DFT results

Al-substituted polar orthorhombic Hf0.5Zr0.5O2 with Al on 6.25% of cation sites and 1.56% of the O sites vacant to compensate it, (001) thin film under +2% biaxial strain, one quasirandom Hf15Zr15Al2O63 supercell; DFT-LDA (remark: not checked against measurements); computed band gap (counting any defect levels) 3.5 eV